Q: What does r2SCAN on PBEsol geometries give for the amorphous phase of Mo30Si45N25 (quenched from the melt) (remark: a learned potential made the glass)?
A: The N(E_F) is 0.32 states/(eV atom).